Computed values

Formula; System; Method; Remark; ΔEB(O 1s, initial state) with respect to the pristine-film O average [eV]; Initial-state chemical shift of the O 1s XPS binding energy from the same atom's defect-free value [eV]
low-density amorphous InGaZnO₄ (5.24 g/cm³); "O atom (bonded to 1 In and 3 Zn; 3.60 Å from the defect) at an O vacancy (charge +2; the missing O was bonded to 2 In and 2 Zn; nearest metals Zn at 2.3 Å, Zn at 3.1 Å, In at 3.1 Å and In at 3.2 Å)"; r2SCAN meta-GGA; "not checked against measurements; a learned potential made the glass; without the cell's charged background, about 0.2 eV higher per unit of positive charge; with the core hole its sign may differ"; 0.24; -0.56